DFT results

a-SiO2 with 4.1 F/nm², etch step (*O)2SiF2 + F(g) → (*O)SiF3 + *O• (F• breaking the Si-O back bond, from the Si side), Si site with initial d(Si–F) = 1.56, 1.58 Å and d(Si–O) = 1.60, 1.61 Å, 1.45 nm² supercell
functional: rev-vdW-DF2//r2SCAN+rVV10
remark: r2SCAN+rVV10 missed its lab check on barriers; one patch of a glass that a learned potential made; one site of one small amorphous model; semilocal DFT tends to lower or remove radicals' barriers; the surface is metastable, as it has a lower form
ΔE‡ from an intermediate: 0.20 eV
transition-state energy relative to the separated reactants: -0.60 eV
reverse barrier from an intermediate: 0.23 eV
E_a,overall (largest rise from any state to a later one): 0.20 eV

Si(100)-(2×1):H (one H per dimer atom), reaction Si-H* + Ti(C5Me5)(OMe)3 → Si-Ti(C5Me5)(OMe)2* + MeOH (ligand exchange on a hydrogen-ended surface), periodic cell with a 1.18 nm² cross section
functional: HSE06-D3(BJ)//r2SCAN+rVV10 with a ωB97M-V cluster correction
remark: not checked against measurements; the saddle may be that of another motion
forward barrier from the adsorbed state: 1.30 eV
transition-state energy relative to the separated reactants: 0.43 eV
transition-state energy relative to the adsorbed products: 0.09 eV
overall barrier E_b (biggest climb from any state to a downstream state, up to and including desorption): 1.31 eV